At the PBEsol level, Pb2TiSnO6 in Pmm2 (-0.75% biaxial strain in the (001) plane) shows a lattice constant a of 3.968 Å, a unit-cell edge length b of 7.876 Å, a unit-cell edge length c of 4.191 Å, a crystal density of 8.583 g/cm^3, a ⟨dNN⟩ of 2.044 Å and a shortest Ti nearest-neighbour distance of 1.772 Å.
According to LDA, W3MoO12 in I4mm (-1% uniaxial strain along [110]) has a lattice constant a of 7.478 Å, a unit-cell edge length c of 7.790 Å, a crystal density of 6.401 g/cm^3, a ⟨dNN⟩ of 1.821 Å, a shortest W nearest-neighbour distance of 1.755 Å and a maximum first-shell W–neighbour separation r_max of 2.123 Å.
According to PBE, rhombohedral InAlO3 in R32 has a lattice constant a of 5.240 Å, a unit-cell edge length c of 13.76 Å, a crystal density of 5.778 g/cm^3 and a ⟨dNN⟩ of 1.991 Å.
According to r²SCAN, orthorhombic SbGaS2Te in Imm2 has a lattice constant a of 7.263 Å, a unit-cell edge length b of 8.891 Å, a unit-cell edge length c of 9.609 Å, a crystal density of 4.102 g/cm^3 and a ⟨dNN⟩ of 2.441 Å.